DFT results

Crystal	System	Functional	Remark	d_min(O_ads-Hf_surf) [Å]	Shortest H···O hydrogen-bond distance in O-H···O, adsorbate as donor [Å]	Largest change in O–H bond distance upon adsorption [Å]	Largest Δr(O–O) upon adsorption [Å]
H2O2 adsorbate on non-crystalline HfO2 with an areal density of 6.7 OH groups per nm²	molecularly adsorbed at 0.84 per nm²	r2SCAN+rVV10	one small patch, and a learned potential made the glass	2.38	1.58	0.054	0.008